Simulation summary

| crystal | system | theory | remark | result |
|---|---|---|---|---|
| GaN (P63mc) with Sn on 2.78% of the N sites (1.2×10²¹ cm⁻³) | periodic array of neutral dopants, at the undoped r2SCAN lattice, no spin-orbit coupling | TASK on r2SCAN geometries | not checked against measurements | calculated mean energy of the second-lowest minority-spin in-gap impurity band relative to the VBM 1.78 eV; calculated onset of the second-lowest minority-spin impurity band within the bandgap above E_VBM 1.49 eV; calculated top of the second-lowest minority-spin impurity band in the gap above the valence band edge 2.35 eV; filling of the second-lowest minority-spin impurity band in the gap 86 %; Sn site projection of the second-lowest impurity band in the minority-spin gap 36 %; percentage of the second-lowest-energy minority-spin dopant-induced gap band residing on atoms next to tin 26 % |
| 4H polytype of SiC (P6₃mc) in which beryllium occupies 1.56% of the carbon sites (7.6×10²⁰ dopants per cm³) | periodic array of neutral dopants, site beside 4 Si (quasi-cubic), at the undoped r2SCAN lattice, site symmetry 3m, no spin-orbit coupling | r2SCAN | not checked against measurements; another form is close in energy, and other methods may prefer it; the valence band edge is ill-defined | calculated mean energy of the second-lowest minority-spin in-gap impurity band relative to the VBM 1.46 eV; calculated onset of the second-lowest minority-spin impurity band within the bandgap above E_VBM 1.22 eV; calculated top of the second-lowest minority-spin impurity band in the gap above the valence band edge 1.66 eV; filling of the second-lowest minority-spin impurity band in the gap 0.0 %; Be site projection of the second-lowest impurity band in the minority-spin gap 24 %; percentage of the second-lowest-energy minority-spin dopant-induced gap band residing on atoms next to beryllium 33 % |